First-principles data

Crystal; System; Method; Computed largest gap near EF [eV]; Computed occupied-unoccupied gap [eV]
spinel MnSc2Se4; neutral Sc-site vacancy, 28-atom supercell; PBEsol; 0.240; 0.000